Co(C<sub>2</sub>H<sub>3</sub>O<sub>2</sub>)<sub>2</sub>(H<sub>2</sub>O)<sub>4</sub>(aq) + C<sub>2</sub>H<sub>3</sub>O<sub>2</sub>⁻ = Co(C<sub>2</sub>H<sub>3</sub>O<sub>2</sub>)<sub>3</sub>(H<sub>2</sub>O)<sub>3</sub>⁻ + H<sub>2</sub>O, ligand, in any protonation state: acetate by PBE0-D3(BJ)/SMD//B3LYP-D4 with 12 explicit outer waters (remark: the same calculation in ωB97M-V/SMD missed its lab check; the method's mean absolute error on like measurements is 3.3 log units) → log10 of the binding constant at 25 °C 1.7
ligand substitution [Ba(H<sub>2</sub>O)<sub>9</sub>]²⁺ + C<sub>2</sub>H<sub>4</sub>NO<sub>2</sub>⁻ ⇄ [Ba(C<sub>2</sub>H<sub>4</sub>NO<sub>2</sub>)(H<sub>2</sub>O)<sub>8</sub>]⁺ + H<sub>2</sub>O in aqueous medium, ligand, in any protonation state: glycinate by PBE0-D3(BJ)/SMD//B3LYP-D4 with no outer waters (remark: the same calculation in ωB97M-V/SMD missed its lab check; the method's mean absolute error on like measurements is 10.0 log units) → log10 of the binding constant at 25 °C 3.9
the aqueous equilibrium [Zn(H2O)6]²⁺ + C10H8N2 ⇌ [Zn(C10H8N2)(H2O)4]²⁺ + 2 H2O, ligand, in any protonation state: 2,2′-bipyridine by LC-ωPBE-D3(BJ)/SMD//B3LYP-D4 with no outer waters (remark: the same calculation in ωB97M-V/SMD missed its lab check; the method's mean absolute error on like measurements is 10.4 log units) → log10 of the binding constant at 25 °C 12.0
the aqueous equilibrium [VO(H2O)5]²⁺ + NH2OH ⇌ [VO(NH2OH)(H2O)4]²⁺ + H2O, ligand, in any protonation state: hydroxylamine by ωB97M-V/SMD//B3LYP-D4 with 12 explicit outer waters (remark: this method missed its lab check; the method's mean absolute error on like measurements is 2.5 log units; a structure keeps a stray imaginary mode) → log10 of the binding constant at 25 °C 3.4, standard Gibbs energy of reaction at 25 °C -19.3 kJ/mol